rhombohedral magnesium cyanamide (MgCN2) [R-3m] (-0.5% uniaxial strain parallel to [0001]) was studied in DFT (LDA), where its atomic volume equals 10.4 Å³ per atom.

rhombohedral As1 K2 Li1 [R3m] was studied in PET-OMat-S (machine-learned potential) (remark: doubtful: it relaxed to a cell whose proportions differ from the given one's by over 8%), where its atomic volume equals 33.1 Å³ per atom.

Within PET-OMat-S (machine-learned potential), monoclinic Ca4 Cd1 Pd4 Zn1 [C2/m] is found to have an atomic volume of 22.6 Å³ per atom.

In5Al [C2/m] was studied in hybrid DFT (HSE06) (remark: doubtful: it relaxed to a cell whose proportions differ from the given one's by over 8%), where its atomic volume equals 25.1 Å³ per atom.

CsRb3Co2O4 [Amm2] was studied in DFT (r2SCAN), where its atomic volume equals 24.1 Å³ per atom.

Within optB88-vdW, cubic Al2 O1 Y6 [Fm-3m] is found to have an atomic volume of 24.0 Å³ per atom.

Within SevenNet-0 (machine-learned potential), trigonal terbium oxysulfide (Tb2O2S) [P-3m1] is found to have an atomic volume of 16.9 Å³ per atom.

orthorhombic Mn2 Si1 W1 [Ama2] was studied in hybrid DFT (HSE06), where its atomic volume equals 12.0 Å³ per atom.